{"compound": "BaSrCr2O6", "space_group": "Fm-3m", "method": "PET-OMat-S (machine-learned potential)", "remark": "not the ground state", "shear modulus (VRH average) [GPa]": 64.50, "E_VRH [GPa]": 168.9, "elastic stiffness constant C11 [GPa]": 183.9, "elastic stiffness constant C12 [GPa]": 129.4, "elastic stiffness constant C44 [GPa]": 113.4, "Voigt-Reuss-Hill Poisson ratio ν_VRH": 0.309}
{"compound": "FePtNi", "space_group": "No. 107", "method": "EAM (force field)", "shear modulus (VRH average) [GPa]": 67.28, "E_VRH [GPa]": 183.8, "elastic stiffness constant C11 [GPa]": 254.9, "elastic stiffness constant C12 [GPa]": 211.5, "elastic stiffness constant C13 [GPa]": 208.5, "elastic stiffness constant C33 [GPa]": 290.4}